Calculated properties

| Crystal | Symmetry | Method | Result |
|---|---|---|---|
| YMgPt | Pnma, #62 | DFT (r2SCAN) | Drude plasma frequency 3.66 eV; rms band velocity at the Fermi level 4.73 ×10⁵ m/s; electrical resistivity times electron MFP 18.8 ×10⁻¹⁶ Ω m²; lowest free-carrier plasma energy 2.83 eV; largest principal value of ωp 4.32 eV; product of bulk resistivity and mean free path (ρ0λ) along the optimal axis 12.5 ×10⁻¹⁶ Ω m² |
| La4BiSe2S | Imma, #74 | r2SCAN+rVV10 | Drude plasma frequency 2.71 eV; rms band velocity at the Fermi level 4.07 ×10⁵ m/s; electrical resistivity times electron MFP 29.6 ×10⁻¹⁶ Ω m²; lowest free-carrier plasma energy 2.67 eV; largest principal value of ωp 2.75 eV; product of bulk resistivity and mean free path (ρ0λ) along the optimal axis 29.1 ×10⁻¹⁶ Ω m² |
| Ta3Pd2 | I4/mmm, #139 | DFT (r2SCAN) | Drude plasma frequency 5.03 eV; rms band velocity at the Fermi level 4.86 ×10⁵ m/s; electrical resistivity times electron MFP 10.3 ×10⁻¹⁶ Ω m²; lowest free-carrier plasma energy 3.34 eV; largest principal value of ωp 5.69 eV; product of bulk resistivity and mean free path (ρ0λ) along the optimal axis 8.07 ×10⁻¹⁶ Ω m² |
| LaGaSn | Cc, #9 | DFT (r2SCAN) | Drude plasma frequency 0.94 eV; rms band velocity at the Fermi level 3.91 ×10⁵ m/s; electrical resistivity times electron MFP 236 ×10⁻¹⁶ Ω m²; lowest free-carrier plasma energy 0.89 eV; largest principal value of ωp 1.02 eV; product of bulk resistivity and mean free path (ρ0λ) along the optimal axis 226 ×10⁻¹⁶ Ω m² |
| YNi2Si3 | I4/mmm, #139 | DFT (r2SCAN) | Drude plasma frequency 4.21 eV; rms band velocity at the Fermi level 4.66 ×10⁵ m/s; electrical resistivity times electron MFP 13.6 ×10⁻¹⁶ Ω m²; lowest free-carrier plasma energy 3.19 eV; largest principal value of ωp 4.64 eV; product of bulk resistivity and mean free path (ρ0λ) along the optimal axis 11.4 ×10⁻¹⁶ Ω m² |
| Cr4Rh3Ir2 | C2/m, #12 | DFT (r2SCAN) | Drude plasma frequency 2.99 eV; rms band velocity at the Fermi level 2.36 ×10⁵ m/s; electrical resistivity times electron MFP 14.6 ×10⁻¹⁶ Ω m²; lowest free-carrier plasma energy 2.53 eV; largest principal value of ωp 3.66 eV; product of bulk resistivity and mean free path (ρ0λ) along the optimal axis 10.0 ×10⁻¹⁶ Ω m² |
| MoCo10B3 | Fm-3m, #225 | DFT (r2SCAN) | Drude plasma frequency 2.10 eV; rms band velocity at the Fermi level 1.77 ×10⁵ m/s; electrical resistivity times electron MFP 26.7 ×10⁻¹⁶ Ω m²; current spin polarization 27 % |
| Ru3Ga2Al | Cmmm, #65 | DFT (r2SCAN) | Drude plasma frequency 6.80 eV; rms band velocity at the Fermi level 5.28 ×10⁵ m/s; electrical resistivity times electron MFP 6.42 ×10⁻¹⁶ Ω m²; lowest free-carrier plasma energy 6.36 eV; largest principal value of ωp 7.02 eV; product of bulk resistivity and mean free path (ρ0λ) along the optimal axis 5.83 ×10⁻¹⁶ Ω m² |
| Sc3Ni7Al2 | R-3m, #166 | DFT (r2SCAN) | Drude plasma frequency 3.53 eV; rms band velocity at the Fermi level 2.92 ×10⁵ m/s; electrical resistivity times electron MFP 12.3 ×10⁻¹⁶ Ω m²; lowest free-carrier plasma energy 2.65 eV; largest principal value of ωp 4.83 eV; product of bulk resistivity and mean free path (ρ0λ) along the optimal axis 7.05 ×10⁻¹⁶ Ω m² |
| La8ZnGa2 | C2/m, #12 | DFT (r2SCAN) | Drude plasma frequency 2.10 eV; rms band velocity at the Fermi level 2.38 ×10⁵ m/s; electrical resistivity times electron MFP 28.8 ×10⁻¹⁶ Ω m²; lowest free-carrier plasma energy 1.84 eV; largest principal value of ωp 2.30 eV; product of bulk resistivity and mean free path (ρ0λ) along the optimal axis 25.0 ×10⁻¹⁶ Ω m² |
| Mg2Zr3Pd3 | P63/mcm, #193 | DFT (r2SCAN) | Drude plasma frequency 2.79 eV; rms band velocity at the Fermi level 2.26 ×10⁵ m/s; electrical resistivity times electron MFP 15.9 ×10⁻¹⁶ Ω m²; lowest free-carrier plasma energy 2.51 eV; largest principal value of ωp 3.29 eV; product of bulk resistivity and mean free path (ρ0λ) along the optimal axis 12.0 ×10⁻¹⁶ Ω m² |
| Ti3AuGa2 | P4/mmm, #123 | DFT (r2SCAN) | Drude plasma frequency 3.64 eV; rms band velocity at the Fermi level 3.44 ×10⁵ m/s; electrical resistivity times electron MFP 13.5 ×10⁻¹⁶ Ω m²; lowest free-carrier plasma energy 2.80 eV; largest principal value of ωp 4.00 eV; product of bulk resistivity and mean free path (ρ0λ) along the optimal axis 11.4 ×10⁻¹⁶ Ω m² |
| TiMnCu4Al2 | P4/mmm, #123 | DFT (r2SCAN) | Drude plasma frequency 4.37 eV; rms band velocity at the Fermi level 5.07 ×10⁵ m/s; electrical resistivity times electron MFP 14.8 ×10⁻¹⁶ Ω m²; lowest free-carrier plasma energy 4.30 eV; largest principal value of ωp 4.52 eV; product of bulk resistivity and mean free path (ρ0λ) along the optimal axis 12.9 ×10⁻¹⁶ Ω m² |
| Hf2NiRh | P21/m, #11 | DFT (r2SCAN) | Drude plasma frequency 3.81 eV; rms band velocity at the Fermi level 3.94 ×10⁵ m/s; electrical resistivity times electron MFP 14.1 ×10⁻¹⁶ Ω m²; lowest free-carrier plasma energy 3.34 eV; largest principal value of ωp 4.07 eV; product of bulk resistivity and mean free path (ρ0λ) along the optimal axis 12.3 ×10⁻¹⁶ Ω m² |
| Hf3Co2Ga4 | P-6, #174 | DFT (r2SCAN) | Drude plasma frequency 2.02 eV; rms band velocity at the Fermi level 2.67 ×10⁵ m/s; electrical resistivity times electron MFP 35.0 ×10⁻¹⁶ Ω m²; lowest free-carrier plasma energy 1.99 eV; largest principal value of ωp 2.04 eV; product of bulk resistivity and mean free path (ρ0λ) along the optimal axis 31.4 ×10⁻¹⁶ Ω m² |
| IrPtZn4Si2 | P-6m2, #187 | DFT (r2SCAN) | Drude plasma frequency 5.17 eV; rms band velocity at the Fermi level 10.4 ×10⁵ m/s; electrical resistivity times electron MFP 21.1 ×10⁻¹⁶ Ω m²; lowest free-carrier plasma energy 1.67 eV; largest principal value of ωp 6.22 eV; product of bulk resistivity and mean free path (ρ0λ) along the optimal axis 14.8 ×10⁻¹⁶ Ω m² |
| TiAl | Pnma | DFT (r2SCAN) | Drude plasma frequency 2.24 eV; rms band velocity at the Fermi level 2.66 ×10⁵ m/s; electrical resistivity times electron MFP 30.1 ×10⁻¹⁶ Ω m²; lowest free-carrier plasma energy 1.99 eV; largest principal value of ωp 2.41 eV; product of bulk resistivity and mean free path (ρ0λ) along the optimal axis 25.7 ×10⁻¹⁶ Ω m² |
| CaGaSn2 | P4/mmm | DFT (r2SCAN) | Drude plasma frequency 6.56 eV; rms band velocity at the Fermi level 9.83 ×10⁵ m/s; electrical resistivity times electron MFP 12.2 ×10⁻¹⁶ Ω m²; lowest free-carrier plasma energy 6.09 eV; largest principal value of ωp 6.78 eV; product of bulk resistivity and mean free path (ρ0λ) along the optimal axis 11.7 ×10⁻¹⁶ Ω m² |
| YNiZn | Pmma, #51 | DFT (r2SCAN) | Drude plasma frequency 3.49 eV; rms band velocity at the Fermi level 3.65 ×10⁵ m/s; electrical resistivity times electron MFP 15.9 ×10⁻¹⁶ Ω m²; lowest free-carrier plasma energy 2.66 eV; largest principal value of ωp 4.18 eV; product of bulk resistivity and mean free path (ρ0λ) along the optimal axis 10.8 ×10⁻¹⁶ Ω m² |
| MgCrRh4In2 | P4/mmm, #123 | DFT (r2SCAN) | Drude plasma frequency 2.11 eV; rms band velocity at the Fermi level 1.88 ×10⁵ m/s; electrical resistivity times electron MFP 25.8 ×10⁻¹⁶ Ω m²; lowest free-carrier plasma energy 2.09 eV; largest principal value of ωp 2.13 eV; product of bulk resistivity and mean free path (ρ0λ) along the optimal axis 25.8 ×10⁻¹⁶ Ω m² |
| YZnSi | P63/mmc, #194 | DFT (r2SCAN) | Drude plasma frequency 4.35 eV; rms band velocity at the Fermi level 5.66 ×10⁵ m/s; electrical resistivity times electron MFP 15.3 ×10⁻¹⁶ Ω m²; lowest free-carrier plasma energy 3.97 eV; largest principal value of ωp 4.53 eV; product of bulk resistivity and mean free path (ρ0λ) along the optimal axis 14.2 ×10⁻¹⁶ Ω m² |
| Ti12RhAl3 | P4/mmm | DFT (r2SCAN) | Drude plasma frequency 1.75 eV; rms band velocity at the Fermi level 1.32 ×10⁵ m/s; electrical resistivity times electron MFP 23.5 ×10⁻¹⁶ Ω m²; lowest free-carrier plasma energy 1.51 eV; largest principal value of ωp 1.85 eV; product of bulk resistivity and mean free path (ρ0λ) along the optimal axis 20.7 ×10⁻¹⁶ Ω m² |
| Ca3MgZn | Pm-3m | DFT (r2SCAN) | Drude plasma frequency 3.27 eV; rms band velocity at the Fermi level 3.89 ×10⁵ m/s; electrical resistivity times electron MFP 19.6 ×10⁻¹⁶ Ω m²; current spin polarization -7 % |
| MgIrB | P6222, #180 | DFT (r2SCAN) | Drude plasma frequency 2.02 eV; rms band velocity at the Fermi level 2.90 ×10⁵ m/s; electrical resistivity times electron MFP 38.3 ×10⁻¹⁶ Ω m²; lowest free-carrier plasma energy 2.00 eV; largest principal value of ωp 2.04 eV; product of bulk resistivity and mean free path (ρ0λ) along the optimal axis 37.4 ×10⁻¹⁶ Ω m² |